* Ga3Al2N2SbP2 (No. 8): r²SCAN DOS within ~0.4 eV of EF 0.094 states/eV per atom, formation energy referenced to the Cm phases of Ga3Al2N2P3 and Ga3Al2N2Sb3 27.31 meV per atom